First-principles data

When MgCdZnO3 (P3m1) is calculated with LDA (VWN), the hole conductivity effective mass (directional harmonic mean) is 0.540 m0.
When RbClF$_{2}$ (R-3m, rhombohedral) is calculated with GGA-PBEsol (remark: doubtful), the hole conductivity effective mass (directional harmonic mean) is 3.787 m0.